DFT results

[r2SCAN0] Mg2Ag2Ga2Se3S3 [P1]: energy of mixing from MgAgGaSe3 and MgAgGaS3 in the Cm structure = 4.826 meV/atom